Calculated properties

Ca1 In1 Mg1 in I4/mmm, Cd_Mg defect, site fraction 1/10 | HSE06 hybrid DFT | ΔE_sub: -0.15 eV
Bi2 Ca1 F8, (100)-oriented film, roughly 8 angstroms thick, using the ordered phase's crystallographic axes, outermost fluorine atoms replaced by chlorine | HISS | calculated Eg: 2.22 eV